DFT results

We ran PBEsol on V3AsP2 [No. 63] and found that its mean bond length at the As site for 6-fold coordination is 2.453 Å. When AsSbSTe2 [No. 12] is calculated with PBE+D3(BJ), the mean bond length at the As site for 6-fold coordination is 2.870 Å. We ran PBE+D3(BJ) on Bi2As2Se3Te3 [No. 6] and found that its mean bond length at the As site for 6-fold coordination is 2.861 Å. We ran PBE on Nb8As7P [No. 1] and found that its mean bond length at the As site for 6-fold coordination is 2.631 Å.